DFT results

a-SiO2 functionalized with OH at 4.1 groups/nm², C atom (in C3H7Cl2Si; bonded to 3 H and C) of the adsorbed product of the step O-H* + Si(nPr)Cl3 → O-Si(nPr)Cl2* + HCl, 0.69 nm⁻² coverage by HSE06 ΔSCF on r²SCAN+rVV10 geometries (remark: its lab check passed, but had no case like this; one small patch, and a learned potential made the glass; the surface is metastable, as it has a lower form; the product may have lower forms) → C 1s XPS binding energy referred to the vacuum level of the surface before adsorption and calibrated to a single measured peak 290.09 eV